Within r2SCAN+rVV10+SOC, the (100) surface of Ca2Pd2Bi (P4/mbm) (3.9 Å film) is found to have a vacuum work function of 2.89 eV.

Within HSE06, HfCo6Ga5 (010) (Cmmm, No. 65) (6.1 Å slab) (remark: doubtful) is found to have a vacuum work function of 4.59 eV.

Cu3Ge (311) (Pm-3m, No. 221) (6.6 Å slab) was studied in r²SCAN, where its vacuum work function equals 4.58 eV. Experimentally, Cu3Ge (Pmmn) has a work function of 4.47 eV (epitaxial film on sapphire, average value, Kelvin probe force microscopy).

Within PBEsol, the (110) surface of Fe4CoGa (P4/mmm) (8.1 Å film) is found to have a vacuum work function of 4.85 eV.